First-principles data

formula	space group	system	theory	remark	CBM effective mass [m_e]	experimental value
rhombohedral KYTe2	R-3m	using the KLaTe2 cell parameters	DFT (PBEsol)	-	0.57	-
zinc-blende GaP	F-43m	-	DFT (PBE)	-	0.31	electron mass = 0.254 m_e (n-type, cyclotron mass, B along [100], pulsed-field cyclotron resonance)
zinc-blende ZnS	F-43m	(001)-plane biaxial strain: +1.5%	DFT-LDA	-	0.17	unstrained ZnS (zincblende, F-43m): electron mass = 0.34 m_e (average mass at zone centre)
tetragonal Ga2AlP2As	I-4m2	-	revTPSS	doubtful	0.34	-
calcite (CaCO3)	-	uniaxially strained by +3% along [0001], zero transverse strain	DFT (PBEsol)	doubtful	1.70	-
trigonal HfAlCN	P3m1	-	r²SCAN+D3(BJ)-ATM	-	0.35	-
cubic K4Cl3F	Pm-3m	-	DFT-LDA	-	0.46	-
MgO	Fm-3m	-3.6% biaxial strain in the (111) plane	WC	-	0.36	-
trigonal ScYAlN3	P3m1	-	DFT (PBE)	-	0.28	-
MgTiS3	R-3	-	DFT (PBEsol)	-	1.03	-
GaAl3As4	P-4m2	-	PBE+D3(BJ)	-	0.12	-
trigonal BeCdSSe	P3m1	-	DFT (PBEsol)	-	0.15	-
trigonal TiSiC2	P3m1	+2% uniaxial deformation along [0001]	DFT-LDA	doubtful	0.25	-
rhombohedral AlBN2	R3m	(0001)-plane biaxial strain: -1.5%	MS2	-	0.41	-
tetragonal MgZn2O3	I4/mmm	-0.75% uniaxial deformation along [001]	DFT-LDA	-	0.25	-
cubic ZnO	F-43m	10 GPa	DFT (PBEsol)	-	0.13	ZnO (hexagonal, P63mc) at ambient pressure: electron mass = 0.27 m_e (300 K)
3C-SiC	-	-1% uniaxial deformation along [110]	DFT-LDA	-	0.28	unstrained SiC (zincblende, F-43m): electron mass = 0.31 m_e
tetragonal Al2BP3	I-4m2	+0.5% uniaxial deformation along [100]	DFT-LDA	-	0.33	-
antifluorite Na2S	Fm-3m	-	DFT (PBE)	-	0.29	-
B2PSb	R3m	+1.5% uniaxial strain along [0001]	DFT (PBEsol)	doubtful: the gap is so narrow that the bands may be inverted	0.31	-
B3 BeTe	-	-	DFT (PBEsol)	-	0.34	-
normal spinel MgAl2O4	-	-	DFT (PBE)	-	0.38	-
cubic LiF	Fm-3m	+1.5% uniaxial deformation along [001]	DFT (PBE)	-	0.81	-
rhombohedral NaN3	-	7.5 GPa	DFT-LDA	-	1.35	-